Task: estimate the PET-OMat-S (machine-learned potential) result for the (010) facet of güggenite (MgCu2O3) (14.0 Å film).
Answer: surface energy 1.28 J m-2

Task: estimate the WC result for the (110) Ru2CoCuAl2 surface (space group P4/mmm) (8.2 Å film) (remark: doubtful: it includes the strain energy of another functional's geometry).
Answer: surface energy 2.23 J m-2